First-principles data

GeSe₂, freestanding sheet
functional: r²SCAN+rVV10
E_vac − E_VBM: 5.8 eV

MoO₂, freestanding sheet
functional: rSCAN
E_vac − E_VBM: 7.0 eV

HfZrSn2S8, sheet
functional: DFT-PBE
E_vac − E_VBM: 6.5 eV

Sn2NBr, sheet, +1.6% uniaxial strain in its plane, at right angles to a shortest lattice vector
functional: DFT-PBE
E_vac − E_VBM: 5.4 eV

In₂SbCl, freestanding sheet
functional: DFT-PBEsol
remark: doubtful
E_vac − E_VBM: 4.9 eV

ScFeCl₆, freestanding sheet, biaxially strained in plane by -1%
functional: DFT-PBEsol
E_vac − E_VBM: 7.3 eV

SnSe2, sheet, -1.2% uniaxial strain in its plane, at right angles to a shortest lattice vector
functional: DFT (r2SCAN)
E_vac − E_VBM: 6.3 eV

SnSSe, freestanding sheet
functional: DFT-PBE
remark: doubtful
E_vac − E_VBM: 6.3 eV